{"formula": "aluminum nitride (AlN)", "case": "scandium dopant on an aluminum site complexed with the aluminum vacancy, charge -1, spin 1, about Cs symmetry, nucleus: Al with 4 N at 1.87 to 1.89 Å, 1.87 Å from the atom with the most spin, mean of 2 alike", "xc": "HSE06 hybrid DFT", "remark": "the isotropic part lacks core polarization", "²⁷Al principal hyperfine constant Aii (smallest in magnitude) [MHz]": -13.5, "principal ²⁷Al hyperfine coupling of second-largest magnitude [MHz]": -15.0, "²⁷Al principal hyperfine constant Aii (largest in magnitude) [MHz]": -15.2}
{"formula": "alpha-alumina", "case": "germanium dopant on an aluminum site complexed with a germanium dopant on an aluminum site, charge -1, spin 1/2, about C1 symmetry, nucleus: Al with 6 O at 1.82 to 1.99 Å, 2.85 Å from the atom with the most spin", "xc": "HSE06 hybrid DFT", "remark": "this charge is never the stable one; the isotropic part lacks core polarization", "²⁷Al principal hyperfine constant Aii (smallest in magnitude) [MHz]": -3.81, "principal ²⁷Al hyperfine coupling of second-largest magnitude [MHz]": -5.10, "²⁷Al principal hyperfine constant Aii (largest in magnitude) [MHz]": -5.44}